Simulation summary

Task: estimate the PET-OMat-S (machine-learned potential) result for Sr2MnZnO2S2 [Cm].
Answer: bulk modulus 60 GPa

Task: estimate the PBE0 result for ordered In1.5Ga0.5O3 [R3, no. 146].
Answer: volume 11.8 Å³/atom

Task: estimate the MS-PBEl result for cubic MgO2 (biaxial ε_∥ = -0.5%, (001) plane).
Answer: volume 9.7 Å³/atom

Task: estimate the SCAN result for ordered BaGa0.5Al0.5 [R3m, no. 160] (biaxial ε_∥ = +1.5%, (0001) plane).
Answer: density of states within about 0.2 eV of the Fermi level 0.499 states/eV per atom

Task: estimate the r2SCAN+SOC result for B2 ZnMn (at the lattice parameters of TaMn).
Answer: density of states within about 0.2 eV of the Fermi level 0.494 states/eV per atom, largest spin moment on one atom 3.798 μB and largest orbital moment on one atom, in size 0.002 μB
As measured, unstrained Mn0.50Zn0.50 (alloy, β1, CsCl type, Pm-3m) has an ordered moment of 3.4 μB (for Mn, canted, total Mn moment, neutron diffraction).

Task: estimate the PBEsol result for BaSrSi [F-43m, no. 216].
Answer: bulk modulus 25 GPa

Task: estimate the r²SCAN result for KFe2IO6 [R3, no. 146].
Answer: net magnetic moment 0.00 μB/atom

Task: estimate the r²SCAN result for NbRhSb [F-43m].
Answer: spin polarisation near the Fermi level 58.96 % and largest spin moment on one atom 0.761 μB

Task: estimate the r²SCAN result for Zr3N4 [R-3m, no. 166] (biaxial ε_∥ = -0.8%, (0001) plane).
Answer: strain normal to the (0001) plane 0.737 %

Q: What does LDA give for CaC2-type SrC2 (biaxial ε_∥ = +0.5%, (100) plane)?
A: The energy relative to the unstrained cell is 0.276 meV/atom and the mean in-plane stress, positive in tension is 0.775 GPa.

Q: What does PBEsol give for LiSmS2 [R-3m, no. 166] (+1.12% shear deformation between [0001] and [11-20])?
A: The density of states within about 0.2 eV of the Fermi level is 2.211 states/eV per atom, the mean Fermi velocity is 0.549 10⁵ m/s, the spin polarisation near the Fermi level is 100 %, the largest spin moment on one atom is 5.214 μB, the energy relative to the unstrained cell is 0.166 meV/atom and the shear stress is 0.235 GPa.

Q: What does r²SCAN give for ordered HgS0.25Se0.25Te0.5 [I-42m, no. 121]?
A: The formation energy is -0.20 eV/atom.